DFT results

| Crystal | System | Functional | Remark | ¹⁷O NMR quadrupolar coupling parameter C_Q [MHz] | EFG tensor asymmetry |
|---|---|---|---|---|---|
| a-InGaZnO₄ model prepared by cooling at 3 K/ps | O atom (bonded to 2 Ga and 1 Zn; 3.18 Å from the defect) at an O vacancy holding one H (charge +1; as H on metal; the missing O was bonded to 2 Ga and 1 Zn; nearest metals Ga at 1.8 Å, Ga at 2.0 Å, Zn at 2.7 Å, Zn at 2.9 Å and Zn at 3.2 Å) | r2SCAN meta-GGA | such values missed their lab check; a learned potential made the glass | 4.58 | 0.60 |